[r2SCAN+U] CaCo2F6 (P-31m): highest phonon frequency ω_max = 504 1/cm, highest LO phonon frequency at Γ = 504 1/cm, average phonon frequency ⟨ω⟩ = 261 1/cm, T_D derived from the average phonon frequency = 501 K, largest gap in the phonon spectrum = 0 1/cm, E_ZPE = 48.5 meV/atom